r2SCAN ΔSCF predicts that an O atom (neighbours Zn at 1.91 Å (which has 4 O), Zn at 1.96 Å (3 O), Zn at 2.00 Å (4 O), Zn at 2.14 Å (4 O); 2.91 Å from the defect) at an O vacancy (charge +2; the missing O was bonded to 3 Zn; nearest metals Zn at 1.8 Å, Zn at 1.9 Å, Ga at 3.0 Å, Ga at 3.1 Å and Ga at 3.2 Å) in a-GaZnO (Ga:Zn = 1:2) (remark: not checked against measurements; a learned potential made the glass; includes a lasting rearrangement of the glass; without the cell's charged background, about 0.2 eV higher per unit of positive charge) has an O 1s binding energy relative to the average for oxygen in the defect-free film of 0.09 eV.
LAK on r2SCAN geometries predicts that an In atom (bonded to 6 O; 2.50 Å from the defect) at interstitial H (charge +1; as a hydroxyl; nearest metals In at 2.5 Å, In at 2.5 Å, In at 2.6 Å, In at 3.1 Å and Ga at 3.3 Å) in amorphous oxide with a metal composition of In:Ga:Zn = 3:2:1 (remark: such values missed their lab check, which had only other elements; a learned potential made the glass) has a ¹¹⁵In nuclear quadrupole coupling constant (C_Q) of 273 MHz.
LDA on r2SCAN+rVV10 geometries gives a shorted capacitor of wurtzite Al0.67Sc0.33N (0001) on Pt(111) and under Hf-ended HfN(111) (8 cation planes thick, ordered alloy with zigzag chains of the rarer cation, fcc Pt and rock-salt HfN strained to fit the film, abrupt single-domain model, at the top electrode) (remark: the same calculation in r2SCAN+rVV10 missed its lab check; a band edge may be pinned at the Fermi level; includes any change in the interface's bonding) a ΔΦB for electrons (P away from electrode − P toward electrode) of 0.52 eV.
LAK ΔSCF on r2SCAN geometries predicts that an O atom (bonded to 1 Hf at 1.97 Å and 2 Mo at 2.00 to 2.08 Å; 4.1 Å from the defect's centre; 1.2 Å outside the electrode's outer plane) at Al on Hf's site (3.3 Å into the monoclinic HfO2(010) from the electrode's outer plane) in a stack of monoclinic HfO2(010) between Mo(110) electrodes with 5.6 more O per nm² (remark: atoms' shifts narrowly missed their lab check; one small model of the interface; atoms move off their sites; the oxide's binding energies are probably too high) has an O 1s CEBE (zero at EF, scale calibrated to one measured line) of 530.74 eV.
ωB97M-V/SMD//B3LYP-D4 with no outer waters predicts that [Ga(C6H6NO6)(H2O)2] dissolved in water (octahedral, singlet, ligand bound by 1 amine N and 3 carboxyl O; ligand, in any protonation state: nitrilotriacetate) has an intrinsic atomic orbital partial charge on gallium of 1.30 e, an intrinsic atomic orbital charge on the nitrilotriacetate ligand of -1.77 e, an IAO group charge averaged over the water ligands of 0.24 e and an intrinsic atomic orbital (IAO) charge of the most positive hydrogen of 0.455 e.
PBEsol on rescaled r2SCAN geometries predicts that a freestanding [100]-oriented nanowire, 0.47 nm in diameter, of Cu3Al (space group #59) (with the a axis shorter than b, 6 atoms per repeat, as Al2Cu4) (remark: not checked against measurements) has a per-atom excess energy E_exc vs. bulk (0 K, extra atoms vs. Al metal) of 1.187 eV/atom and an E_excess/A_nominal at 0 K (surplus atoms vs. metallic Al) of 1.86 J m-2.
r2SCAN+rVV10 predicts that the reaction Si-O + CH3OH → Si-OCH3 + H-O of one molecule with one Si-O bond in a-SiOCN containing 11 at.% H (Si40O40N18C10H14 cell) (at one 1.68 Å bond picked for a low product, with the attacked Si bonded to 2 O, 1 N and 1 C, and the leaving O to 2 Si at an angle of 153° to the bond) (remark: this method missed its lab check on reaction energies; the glass is a bond-switching model) has a G(products) − G(reactants) at 25 °C with each gas at 1 bar of -0.32 eV, a G(products) − G(reactants) at 400 °C with each gas at 1 bar of 0.35 eV and a G(products) − G(reactants) at 900 °C with each gas at 1 bar of 1.21 eV.
r2SCAN-D4/SMD//B3LYP-D4 predicts that the aqueous cleavage of the Si-O bond of Si-OH at a corner of the cube Si8O12, whose other corners bear H (a cluster model of SiO2) by HF (3 further explicit waters, etchant at 1 mol/L, associative path) (remark: this method missed its lab check; the change with temperature is unreliable) has a log10 k (Eyring, per bond, k in s⁻¹, 80 °C, 1 M etchant) of 3.4.
PBEsol on r2SCAN geometries gives vacancy-assisted titanium migration in Mo3Al (space group #223) (on Mo's site, paired with a vacancy of Mo) (remark: the same calculation in r2SCAN missed its lab check; an upper bound) an Ea for diffusion at constant cv of 3.41 eV.
rev-vdW-DF2 gives subsurface interstitial N under the Nb(110) surface (1.6 N atoms/nm², most stable site up to 2.15 Å deep) a N local vibrational mode (LVM) frequency, lowest of three, host frozen of 453 cm-1, a N local vibrational mode (LVM) frequency, middle of three, host frozen of 472 cm-1 and a N vib. freq. (fixed host, max. of 3 modes) of 661 cm-1.
RPBE predicts that an isolated Mg atom adsorbed at the B-type ledge of Cu(111) (triangular microfacet geometry) has a step-foot site energy referenced to the terrace of -0.503 eV.
PBEsol gives the band of the bend of BH bonded to B and Si (the higher in wavenumber of 2 such; one mode per cell) at the reacting site after the step Si-H* + B2H6 → Si-B2H5* + H2 on Si(100)-(2×1)-H phase with all dimers doubly occupied as H–Si–Si–H (1.2 nm² cell) (remark: not checked against measurements; the product may have lower forms; rough, from few k-points) a total in-plane IR intensity per cell (both components added) of 69 km/mol.
r2SCAN ΔSCF on HSE06 geometries predicts that an As atom (bonded to 1 Al at 2.42 Å, 1 Ga at 2.45 Å and 1 In at 2.62 Å; 4.9 Å from the defect's centre; 0.7 Å into the In0.5Ga0.5As from the interface) at an O vacancy (charge 0; 1.0 Å into the amorphous Al2O3 from the interface) in a stack of Al2O3 on As-terminated In0.5Ga0.5As(001) (remark: atoms' shifts narrowly missed their lab check; one small model of the interface; the alloy is an ordered stand-in; includes a wider rearrangement of the stack) has an As 3d BE shift vs. the same atom without the defect of -0.69 eV.
r2SCAN gives As_Ga-B_Ga in GaAs (in its lowest form at each charge) an ε(0/+1) − Ev of 0.51 eV, a d(ET − EV)/dp, +1/0 level of 9 meV/GPa and a d[EC − ε(+1/0)]/dP of 101 meV/GPa.
r2SCAN+rVV10 predicts that a C atom (in C2H3O2, which has no bond to the surface; bonded to 3 H and C) of reacted acetic acid (split into C2H3O2 (with no bond to the surface) and H (on N)) on (3NH2 + NH3)/GaN(0001) with one adsorbate on each top-layer Ga (coverage 0.95 per nm²) (remark: the slab has an unscreened polarization field; other products may be lower) has a r(C-H) of 1.09 Å, a d(C–C) of 1.51 Å and a Δz above the uppermost heavy atom of the adsorbate-free surface of 4.2 Å.
r2SCAN ΔSCF gives Ba on Hf's site next to Ti on Hf's site in monoclinic HfO2 (space group P21/c) (charge -2, atom: Ti with 6 O at 1.76 to 2.16 Å, part of the defect) (remark: such values missed their lab check, which had only other elements) a Ti 2p BE shift referenced to the titanium-on-hafnium defect with charge 0 of -0.81 eV, a Ti 2p BE shift due to initial-state effects, relative to the Ti-on-Hf defect at q = 0 of -1.07 eV and a final-state contribution to the Ti 2p core-level shift relative to Ti on the Hf site in charge state 0 of 0.26 eV.
optB88-vdW//rev-vdW-DF2 gives Si2H6* → SiH3SiH2* + H* on Co/Si-terminated CoSi(100) with 3.4 preadsorbed CO per nm² (1.17 nm² cell) (remark: not checked against measurements; it may split as it lands) a reaction energy at infinite separation of the adsorbed species of -0.40 eV.
HSE06 predicts that Al on Zn's site next to Cu on Zn's site in wurtzite ZnO (space group P63mc) (charge +1, spin 1/2, about Cs symmetry, nucleus: Zn with 4 O at 1.96 to 1.97 Å, 3.28 Å from the atom with the most spin, mean of 2 alike) (remark: the isotropic part lacks core polarization) has an a_iso(⁶⁷Zn) of -1.25 MHz and a ⁶⁷Zn dipolar hyperfine coupling T (A∥ = a_iso + 2T) of 0.18 MHz.
RPBE//rev-vdW-DF2 gives the reaction Cu(hfac)2* → Cu(CF3C(O)CC(CF3)O)(hfac)* + H* on Al-terminated θ-CuAl2(001) precovered with 2.7 C2H5 per nm² (1.83 nm² cell, hfac: hexafluoroacetylacetonate) (remark: the surface itself rearranges; it may split as it lands; a lower path, on which other bonds change too, may exist; further bonds break past the saddle) a forward barrier Ea,fwd, referenced to the adsorbed reactant of 3.09 eV.
r2SCAN gives a freestanding [110]-oriented nanowire, 2.3 nm in diameter, of Au (space group #225) (69 atoms per repeat) an electronic density of states at the Fermi energy, N(EF) of 0.340 states/(eV atom).
r2SCAN-D4/SMD//B3LYP-D4 predicts that the aqueous cleavage of the Al-As bond of Al(OH)2(H2O)-AsH2 (a cluster model of AlAs) by HBr (3 further explicit waters, etchant at 1 mol/L, its parts already together, direct path with no adduct) (remark: this method missed its lab check; the change with temperature is unreliable; the metal has fewer neighbors than in many solids, so may react far more easily than its film; the metal may hold too few waters; ωB97M-V's barriers on metals are below measured ones) has a log10 of the reaction rate per bond in 1/s from the Eyring equation at 80 °C with the preassociated etchant complex at 1 M of 6.7.
r2SCAN+rVV10 predicts that perovskite BaZrO3 with 1 La for Ba and 1 Na for Ba in 8 formula units (lowest arrangement found, stress-free, space group P-4m2, pseudocubic axes a ≤ b ≤ c) (remark: not checked against measurements) has a unit-cell edge length a of 4.154 Å, a unit-cell edge length b of 4.154 Å, a c-axis length of 4.178 Å, a unit-cell volume per formula unit (V/Z) of 72.10 Å^3 and an average M–X–M angle between connected octahedra of 165.2 degrees.
r2SCAN ΔSCF on HSE06 geometries predicts that a Hf atom (bonded to 7 O at 1.96 to 2.43 Å; 1.9 Å from the defect's centre; 4.8 Å into the amorphous HfO2 from the interface) at an O vacancy (charge +2; 3.7 Å into the amorphous HfO2 from the interface) in a stack of amorphous HfO2 on amorphous InGaZn4O7 (remark: atoms' shifts narrowly missed their lab check; one small model of the interface; includes a wider rearrangement of the stack; atoms move off their sites; the defect has rebonded away from its first site; the frozen core made Hf's shifts 21% too large in test molecules) has a Hf 4f BE shift vs. the same atom without the defect of 0.45 eV.
PBEsol on HSE06 geometries predicts that C_N-P_Si in Si2N2O (space group #36) (charge +1, spin 1/2, about C1 symmetry, nucleus: Si with 1 O at 1.62 Å, 2 N at 1.71 to 1.72 Å and 1 C at 1.83 Å, 1.83 Å from the atom with the most spin, mean of 2 alike) (remark: the isotropic part lacks core polarization) has a Si-29 contact hyperfine constant of 27.2 MHz and a ²⁹Si anisotropic hyperfine parameter b (with A∥ = a + 2b) of 0.60 MHz.